{"compound": "monolayer CuInP2S6 in the CuInP2S6-type structure", "system": "at +1% biaxial strain, in a form with the mobile ion in the middle plane, moved towards the other metal, on the polar form's lattice", "method": "r²SCAN+rVV10", "remark": "not checked against measurements", "total energy minus that of the polar form [meV per 10-atom cell]": 241.65}